α-quartz SiO2 (P3221), interstitial Ag, net spin 1 μB at charge 0 and 0 μB at charge -1, in a metastable form at charge -1
functional: HSE06 + one-dimensional multiphonon theory
remark: one charge is never the lowest (negative U); near or past the s-wave limit, so it only shows fast capture; such values missed their lab check badly, and real capture can be far faster
direct multiphonon capture cross-section at 300 K (electron capture at charge 0): 4.2e-14 cm²
direct multiphonon capture cross-section at 150 K (electron capture at charge 0): 4.5e-14 cm²
direct multiphonon capture cross-section at 450 K (electron capture at charge 0): 4.4e-14 cm²
direct multiphonon capture coefficient at 300 K (electron capture at charge 0): 7e-07 cm³/s
activation energy of the capture cross-section near 300 K (electron capture at charge 0): 0.00 eV

α-Al2O3 (R-3c), Pd on Al's site, net spin 1 μB at charge -2 and 0 μB at charge -3
functional: HISS + one-dimensional multiphonon theory with HSE06 coupling
remark: other routes probably dominate; such values missed their lab check badly, and real capture can be far faster
direct multiphonon capture cross-section at 300 K (electron capture at charge -2): 2.9e-21 cm²

InGaZnO4 (P2/m), Li on Zn's site next to a vacancy of O, with its cations ordered, on the O site with 3 In + 1 Zn neighbours at a mean 2.12 Å, net spin 0 μB at charge +1 and 1 μB at charge 0, in a metastable form at charge +1
functional: r2SCAN + one-dimensional multiphonon theory with HSE06 coupling
remark: one charge is never the lowest (negative U); one charge would lose its carrier to a band; from an extrapolated curve; other routes probably dominate; near or past the s-wave limit, so it only shows fast capture; such values missed their lab check badly, and real capture can be far faster
direct multiphonon capture cross-section at 300 K (electron capture at charge +1): 7.4e-16 cm²

4H-carborundum, vacancy–As complex (V_C–As_Si), hh configuration (C at an h site, Si at an h site), magnetic moment 1 μB in charge state +2 and 0 μB in charge state +1
functional: DD-r2SCAN + one-dimensional multiphonon theory with HSE06 coupling
remark: other routes probably dominate; depends on where the coupling is taken; such values missed their lab check badly, and real capture can be far faster
direct multiphonon capture cross-section at 300 K (hole capture at charge +1): 3e-21 cm²

elemental silicon (Si), Ni substitutional, overall spin moment 0 μB when the defect charge is 0, 1 μB when it is -1
functional: HSE06 + one-dimensional multiphonon theory
remark: the spin is unsure; the carrier changes its orbital on the way; from an extrapolated curve; such values missed their lab check badly, and real capture can be far faster
direct multiphonon capture cross-section at 300 K (electron capture at charge 0): 2.1e-19 cm²
direct multiphonon capture cross-section at 150 K (electron capture at charge 0): 9.3e-21 cm²
direct multiphonon capture cross-section at 450 K (electron capture at charge 0): 1e-18 cm²
direct multiphonon capture coefficient at 300 K (electron capture at charge 0): 4.4e-12 cm³/s
activation energy of the capture cross-section near 300 K (electron capture at charge 0): 0.11 eV

m-hafnium(IV) oxide, substitutional N on the O site, on O bonded to 3 Hf at 2.08 Å on average, magnetization 0 μB per cell at charge +3 and 1 μB per cell at charge +2, not the lowest-energy form at charge +3
functional: HISS + one-dimensional multiphonon theory with HSE06 coupling
remark: one charge is never the lowest (negative U); a lower electronic state was found; the host also self-traps holes; the repulsion is overstated; such values missed their lab check badly, and real capture can be far faster
direct multiphonon capture cross-section at 300 K (hole capture at charge +2): 1.2e-20 cm²

gallium mononitride (GaN), Ag in an interstitial position, overall spin moment 1 μB when the defect charge is +2, 0 μB when it is +1
functional: HISS + one-dimensional multiphonon theory with HSE06 coupling
remark: such values missed their lab check badly, and real capture can be far faster
direct multiphonon capture cross-section at 300 K (hole capture at charge +1): 1.9e-17 cm²

beta-trisilicon tetranitride, Rh in an interstitial position, overall spin moment 1 μB when the defect charge is 0, 0 μB when it is -1
functional: HISS + one-dimensional multiphonon theory with HSE06 coupling
remark: the carrier changes its orbital on the way; such values missed their lab check badly, and real capture can be far faster
direct multiphonon capture cross-section at 300 K (electron capture at charge 0): 4.7e-17 cm²

A-type lanthanum sesquioxide, substitutional Mn on the La site, N↑ − N↓ equivalent to 3 μB at q = +1 and 4 μB at q = 0, higher-lying local minimum at q = 0
functional: r2SCAN + one-dimensional multiphonon theory with HSE06 coupling
remark: one charge is never the lowest (negative U); the host also self-traps holes; from an extrapolated curve; such values missed their lab check badly, and real capture can be far faster
direct multiphonon capture cross-section at 300 K (hole capture at charge 0): 1.3e-15 cm²

gallium monoarsenide (GaAs), As on the Ga site, overall spin moment 0 μB when the defect charge is +2, 1 μB when it is +1
functional: HSE06 + one-dimensional multiphonon theory
remark: other routes probably dominate; depends on where the coupling is taken; such values missed their lab check badly, and real capture can be far faster
direct multiphonon capture cross-section at 300 K (hole capture at charge +1): 4.6e-20 cm²
direct multiphonon capture cross-section at 150 K (hole capture at charge +1): 1.8e-21 cm²
direct multiphonon capture cross-section at 450 K (hole capture at charge +1): 2.7e-19 cm²
direct multiphonon capture coefficient at 300 K (hole capture at charge +1): 7.1e-13 cm³/s
activation energy of the capture cross-section near 300 K (hole capture at charge +1): 0.12 eV

c-diindium trioxide, substitutional Li on the In site, In site, CN = 6 (O), d_avg = 2.19 Å, M = 1 μB (q = -1), 0 μB (q = -2)
functional: HISS + one-dimensional multiphonon theory with HSE06 coupling
remark: one charge is never the lowest (negative U); other routes probably dominate; such values missed their lab check badly, and real capture can be far faster
direct multiphonon capture cross-section at 300 K (electron capture at charge -1): 7.1e-19 cm²

β-gallium sesquioxide, substitutional Pt on the Ga site, Ga site, CN = 6 (O), d_avg = 2.00 Å, M = 0 μB (q = +1), 1 μB (q = 0)
functional: HSE06 + one-dimensional multiphonon theory
remark: the host also self-traps holes; such values missed their lab check badly, and real capture can be far faster
direct multiphonon capture cross-section at 300 K (hole capture at charge 0): 1.1e-22 cm²
direct multiphonon capture cross-section at 150 K (hole capture at charge 0): 8.2e-24 cm²
direct multiphonon capture cross-section at 450 K (hole capture at charge 0): 1.8e-21 cm²
direct multiphonon capture coefficient at 300 K (hole capture at charge 0): 6.9e-16 cm³/s
activation energy of the capture cross-section near 300 K (hole capture at charge 0): 0.15 eV

zircon-type hafnium(IV) silicate, O vacancy, overall spin moment 0 μB when the defect charge is 0, 1 μB when it is -1
functional: HISS + one-dimensional multiphonon theory with HSE06 coupling
remark: one charge is never the lowest (negative U); the carrier changes its orbital on the way; from an extrapolated curve; near or past the s-wave limit, so it only shows fast capture; depends on where the coupling is taken; such values missed their lab check badly, and real capture can be far faster
direct multiphonon capture cross-section at 300 K (electron capture at charge 0): 7.5e-15 cm²

zinc-blende SiGe (F-43m), interstitial Ge, an ordered alloy, net spin 1 μB at charge +1 and 0 μB at charge 0, in a metastable form at charge +1
functional: HSE06 + one-dimensional multiphonon theory
remark: one charge is never the lowest (negative U); the same atoms are lower as another defect; one vibration describes it poorly; such values missed their lab check badly, and real capture can be far faster
direct multiphonon capture cross-section at 300 K (hole capture at charge 0): 3.5e-15 cm²
direct multiphonon capture cross-section at 150 K (hole capture at charge 0): 1.5e-15 cm²
direct multiphonon capture cross-section at 450 K (hole capture at charge 0): 4.1e-15 cm²
direct multiphonon capture coefficient at 300 K (hole capture at charge 0): 6.1e-08 cm³/s
activation energy of the capture cross-section near 300 K (hole capture at charge 0): 0.02 eV

monoclinic zirconium(IV) oxide, substitutional Cr on the Zr site, overall spin moment 1 μB when the defect charge is +1, 2 μB when it is 0
functional: HSE06 + one-dimensional multiphonon theory
remark: the host also self-traps holes; such values missed their lab check badly, and real capture can be far faster
direct multiphonon capture cross-section at 300 K (hole capture at charge 0): 7.8e-16 cm²
direct multiphonon capture cross-section at 150 K (hole capture at charge 0): 1.2e-15 cm²
direct multiphonon capture cross-section at 450 K (hole capture at charge 0): 5.8e-16 cm²
direct multiphonon capture coefficient at 300 K (hole capture at charge 0): 5e-09 cm³/s
activation energy of the capture cross-section near 300 K (hole capture at charge 0): -0.02 eV